Calculated properties

Q: What does SOGGA11 give for a neutral vacancy on the Cr sublattice (V_Cr) in CrMo2NPt (space group P4/mmm) (30-atom cell, from the pure elements) (remark: doubtful: it includes the strain energy of another functional's geometry)?
A: The formation energy is 1.54 eV.

Q: What does SCAN+rVV10 give for the ordered BaSe0.5Te0.5(010) surface (space group Pmmn) (10.2 Å film) (remark: doubtful: it includes the strain energy of another functional's geometry)?
A: The surface energy is 0.38 J/m².

Q: What does SevenNet-0 (machine-learned potential) give for the AlMgNiPt(110) surface (space group F-43m) (4.3 Å film)?
A: The surface energy is 1.25 J/m².

Task: estimate the PET-OMat-S (machine-learned potential) result for the La2RhSe(11-20) surface (space group R-3m) (4.1 Å film).
Answer: surface energy 0.73 J/m²

Task: estimate the HSEsol+SOC result for NaPb2RbSb2 (space group Cm) (remark: doubtful: the gap is so narrow that the bands may be crossed or inverted).
Answer: theoretical band gap 0.07 eV

Q: What does HSE06+D3 give for an ultrathin sheet of Hf3S4Se2 (space group P31m) (1 layer)?
A: The cleavage energy is 0.24 J/m².

Task: estimate the rVV10 result for an ultrathin sheet of BrClZr (space group P21/m) (2 layers) (remark: doubtful).
Answer: electron effective mass 0.51 electron masses

Q: What does r2SCAN+D3(BJ) give for an ultrathin sheet of Hf2S10SnZr2 (space group C2/m) (2 layers)?
A: The ionization energy is 6.82 eV.

Q: What does r2SCAN+rVV10 give for Ga4Pt3Y2Zn (space group C222)?
A: The density of states within about 0.4 eV of the Fermi level is 0.472 states/eV per atom.

Q: What does hybrid DFT (HSE06) give for a neutral Sc-on-K antisite in K2ScRuO6 (space group Fm-3m) (40-atom cell, from the pure elements) (remark: doubtful: it includes the strain energy of another functional's geometry)?
A: The formation energy is -5.66 eV.

Q: What does HSE06+D3(BJ) give for neutral antisite Zr on the Sn sublattice (Zr_Sn) (site 1 of 2) in S8Sn2TaZr (space group P2/m) (24-atom cell, from the pure elements) (remark: doubtful: it includes the strain energy of another functional's geometry)?
A: The formation energy is -3.06 eV.

Q: What does DFT-PBEsol give for B-site Al (Al_B) in B2FeMo2 (space group P4/mbm) (1 in 12)?
A: The substitution energy is 2.74 eV.

Task: estimate the DFT (r2SCAN) result for Rb-site Cs (Cs_Rb) in Cu2I3Rb (space group Pnma) (1 in 8).
Answer: substitution energy -0.14 eV

Q: What does DFT-PBEsol give for Hf2ZrAlN (space group Cmc21)?
A: The volume is 16.6 Å³ per atom.

Q: What does DFT (r2SCAN) give for a neutral native Pd interstitial (Pd_i) in Ba2Pd9Sr (space group C2/m) (36-atom cell, from the pure elements)?
A: The formation energy is 1.79 eV.

Task: estimate the vdW-DF result for In-site Sb (Sb_In) (11-fold site) in In3Pd2 (space group P-3m1) (1 in 18) (remark: doubtful: it includes the strain energy of another functional's geometry).
Answer: substitution energy 0.29 eV

Task: estimate the HSE12 result for the (11-20) surface of HgSnS (space group P3m1) (9.9 Å film).
Answer: electron affinity 3.45 eV

Q: What does r2SCANh give for Cd-site Bi (Bi_Cd) in CdMg2S4Zn (space group I-42m) (1 in 4)?
A: The theoretical gap between filled and empty levels is 0.000 eV.

Task: estimate the DFT (r2SCAN) result for Co2N (space group Pnnm) (remark: doubtful: it includes the strain energy of another functional's geometry).
Answer: formation energy 0.23 eV per atom

Q: What does DFT (r2SCAN) give for Sc-site Hf (Hf_Sc) in Al3MoSc2 (space group R-3m) (1 in 16)?
A: The lattice constant a is 5.348 Å, the lattice constant c is 13.08 Å, the mean distance from the doped site to its 16 nearest neighbours is 3.153 Å and the change in volume per atom is -0.262 %.

Task: estimate the DFT (r2SCAN) result for neutral antisite Y on the Pt sublattice (Y_Pt) (12-fold site) in PPt3Y (space group I4mm) (25-atom cell, from the pure elements).
Answer: formation energy 0.06 eV

Task: estimate the DFT (r2SCAN) result for a neutral Sn-on-Se antisite (site 7 of 8) in a sheet of Zr2TaSnSe8 (36-atom cell, from the pure elements).
Answer: formation energy 1.25 eV

Task: estimate the vdW-DF2 result for SnTi3 (space group Pm-3m).
Answer: density of states within about 0.4 eV of the Fermi level 1.638 states/eV per atom

Q: What does DFT (r2SCAN) give for Zr-site Ti (Ti_Zr) (4-fold site) in GeO8Zr3 (space group I-42m) (1 in 6)?
A: The substitution energy is 1.52 eV.